## ordered Sn0.5Si0.5C3 [P3m1]
DFT-HSE06 results
wavenumber of the lowest-lying optical phonon at the Brillouin zone centre (negative if imaginary): 110.8 cm-1

## Sc2BiSbSe4Te2 [Cm]
r²SCAN+D3(BJ) results
wavenumber of the lowest-lying optical phonon at the Brillouin zone centre (negative if imaginary): 48.01 cm-1